Simulation summary

| compound | system | functional | average bond distance between Bi and the carboxyl O of the ligand [Å] | mean Bi–OH bond length (ligand alcohol OH) [Å] | mean Bi–O(water) bond distance [Å] | hydrogen-bond number N_HB (donor: solute, acceptor: outer waters) | number of hydrogen bonds accepted from outer-sphere water molecules |
|---|---|---|---|---|---|---|---|
| [Bi(C6H6O7)(H2O)5]+ in water | dodecahedral, singlet, ligand bound by 1 alcohol OH and 2 carboxyl O, protonated at carboxyl O and coordinated alcohol O; ligand, in any protonation state: citrate | B3LYP-D4/C-PCM with 12 explicit outer waters | 2.306 | 2.569 | 2.604 | 10 | 6 |